Calculated properties

Compound & Method & Remark & Enthalpy of dissociation at 298 K [kJ mol⁻¹] & Reaction Gibbs free energy at 298 K and 1 bar [kJ mol⁻¹] & Reaction Gibbs free energy at 500 K and 1 bar [kJ mol⁻¹] & Reaction Gibbs free energy at 700 K and 1 bar [kJ mol⁻¹] \\
\hline
gas-phase reaction [Zn(OtBu)2]2 → 2 Zn(OtBu)2 & ωB97M-V//PBE0-D3(BJ) & not checked against measurements & 180.0 & 116 & 70 & 25 \\